* Mg2TiSnO6 [R3]: DFT (PBE) electron effective mass 0.62 m_e
* tetragonal WTiO4 [I-4m2], -1.5% (001) biaxial strain: r2SCAN meta-GGA a 3.843 Å, c-axis lattice parameter 8.667 Å, calculated density 7.673 g/cm^3, nearest-neighbor distance averaged over all atoms 1.923 Å, shortest bond length from O to its first coordination sphere 1.922 Å, longest O–neighbour distance in the first coordination sphere 2.116 Å